According to HSE06 + SOC, p-type conduction in tetragonal La2Pd2O5 (#84) (remark: The holes are so heavy that they may hop rather than move in bands, which the calculation assumes) has a Seebeck coefficient at 300 K (doping 1e+18 per cm³) of 720 μV/K, a Seebeck coefficient at 300 K (doping 1e+19 per cm³) of 522 μV/K, a Seebeck coefficient at 300 K (doping 1e+20 per cm³) of 324 μV/K and a Seebeck coefficient at 300 K (doping 1e+21 per cm³) of 125 μV/K.

According to DFT-HSE06, p-type conduction in chekhovichite (Bi2Te2O5(TeO3)2) (remark: The holes are so heavy that they may hop rather than move in bands, which the calculation assumes) has a Seebeck coefficient at 300 K (doping 1e+18 per cm³) of 682 μV/K, a Seebeck coefficient at 300 K (doping 1e+19 per cm³) of 483 μV/K, a Seebeck coefficient at 300 K (doping 1e+20 per cm³) of 286 μV/K and a Seebeck coefficient at 300 K (doping 1e+21 per cm³) of 94 μV/K.

According to r2SCAN + SOC, electrons in AlSnSe (R-3m) (remark: The undoped crystal's own electrons and holes change the coefficient by 10 μV/K or more up to 10²¹ per cm³ at 300 K, up to 10²¹ at 600 K and up to 10²¹ at 900 K, and the second set's often at heavier doping and lower temperature too. Those values, of which some even have their sign reversed, hang on the overlap, and on giving electrons and holes the same relaxation time. r2SCAN can close a real gap. HSE06 gives these bands no gap) has a Seebeck coefficient at 300 K (doping 1e+18 per cm³) of 2 μV/K, a Seebeck coefficient at 300 K (doping 1e+19 per cm³) of 2 μV/K and a Seebeck coefficient at 300 K (doping 1e+20 per cm³) of -2 μV/K.

According to r2SCAN + SOC, free carriers (electrons) in monoclinic AuSb2S2 (#11) (remark: The undoped crystal's own electrons and holes change the coefficient by 10 μV/K or more up to 10²¹ per cm³ at 300 K, up to 10²¹ at 600 K and up to 10²¹ at 900 K, and the second set's often at heavier doping and lower temperature too. Those values, of which some even have their sign reversed, hang on the overlap, and on giving electrons and holes the same relaxation time. r2SCAN can close a real gap. HSE06 gives these bands no gap) has a Seebeck coefficient at 300 K (doping 1e+18 per cm³) of 2 μV/K, a Seebeck coefficient at 300 K (doping 1e+19 per cm³) of 2 μV/K and a Seebeck coefficient at 300 K (doping 1e+21 per cm³) of 1 μV/K.

According to r2SCAN + SOC, free carriers (electrons) in monoclinic BaSn2O3 (#15) has a Seebeck coefficient at 300 K (doping 1e+21 per cm³) of -33 μV/K.

At the HSE06 + SOC level, free carriers (electrons) in orthorhombic CaLa2O4 (#62) shows a Seebeck coefficient at 300 K (doping 1e+21 per cm³) of -33 μV/K.

At the r2SCAN + SOC level, electrons in CsSmS2 (P63/mmc) shows a Seebeck coefficient at 300 K (doping 1e+21 per cm³) of -39 μV/K.

At the HSE06 + SOC level, free carriers (electrons) in monoclinic TlHg5Cl11 (#12) shows a Seebeck coefficient at 300 K (doping 1e+21 per cm³) of -21 μV/K.